Simulation summary

Task: estimate the r2SCAN ΔSCF on r2SCAN+rVV10 geometries result for a Sn atom (in I3Sn; bonded to 3 I, and to 2 O of the surface) of the adsorbed product of the step O-H* + SnI4 → O-SnI3* + HI on hydroxylated (0001) surface of wurtzite ZnO with 5.6 bridging OH groups per nm² (adsorbed at an areal density of 0.92/nm²) (remark: its lab check passed, but had no case like this; the slab has an unscreened polarization field; the slab's own field lowers the top's lines by roughly 0.2 eV against the substrate's; its calibration, in a metal, may not carry over; the product may have lower forms; less sure, as electrons probably drifted into a level that the hole pulls down).
Answer: Sn 3d5/2 core-level binding energy (CLBE, from the surface's pre-adsorption vacuum level, aligned to one measured peak) 490.40 eV

Q: What does RPBE ΔSCF on r2SCAN+rVV10 geometries give for a Sn atom (bonded to 4 N, and to Si and Ni of the surface) of intact adsorbed Sn(NMe2)4 on bare (010) surface of NiSi (space group Pnma, b < a and b < c) (adsorbed at an areal density of 0.44/nm²) (remark: its lab check passed, but had no case like this; the thin slab distorts; the surface is metastable, as it has a lower form; its calibration, in a metal, may not carry over; at best metastable, as a reacted form is lower)?
A: The Sn 3d5/2 BE (vs. E_F, one-point calibration to experiment) is 485.14 eV.